N2VZr (space group P-6m2) | MACE-MPA-0 (machine-learned potential) | K_0: 215 GPa